DFT results

Task: estimate the DFT-PBEsol result for a neutral Co-site vacancy (V_Co) in ZrCo2 (Fd-3m) (Zr-rich limit, 24-atom supercell).
Answer: defect formation enthalpy ΔHf 1.99 eV